Simulation summary

Task: estimate the HSE06 hybrid DFT result for SiSeS (P2/m, no. 10) (remark: doubtful: it includes the strain energy of another functional's geometry).
Answer: formation energy per atom -0.20 eV/atom

Task: estimate the GGA-PBEsol result for NaBe4Sb3 (R-3m, no. 166).
Answer: formation energy per atom 0.14 eV/atom

Task: estimate the PET-OMAD-S (machine-learned potential) result for ScHf2TiC4 (P2/m, no. 10).
Answer: G_H 136.0 GPa, Young's modulus E in the Hill approximation 335.6 GPa, Poisson's ratio (Hill) 0.234, longitudinal wave speed c_L in a polycrystal 6.652 km/s, polycrystalline transverse sound velocity 3.921 km/s and θ_D^el 570.1 K

Q: What does PET-MAD-S 1.6+D3(BJ) (machine-learned potential) give for TiSn3SSe7 (P3m1, no. 156) (biaxially strained by +0.75% in the (0001) plane)?
A: The atomic volume is 24.9 Å³/atom.

Task: estimate the r²SCAN+D3(BJ) result for Sb2Sc2Se3Te3 (R3m, no. 160) (biaxially strained by -1.5% in the (0001) plane).
Answer: calculated energy band gap 0.48 eV

Task: estimate the GGA-PBEsol result for Zr8Cr (I4/mmm, no. 139).
Answer: density of states within about 0.2 eV of the Fermi energy 1.484 states/eV per atom

Q: What does HSE06+BSE give for CsCN (cesium cyanide) (R3m, no. 160)?
A: The exciton binding energy (lowest direct state) is 2.489 eV, the optical gap (lowest bright exciton) is 4.668 eV and the refractive index at λ = 589 nm from the Bethe–Salpeter equation is 1.674.

Task: estimate the HSEsol result for CoAsS (cobalt sulfarsenide) (Pmn2_1, no. 31) (starting structure Pmn2_1).
Answer: calculated energy band gap 0.66 eV
In the lab, CoAsS (cobaltite, Pca21) shows a band gap of 0.75 eV (298 K).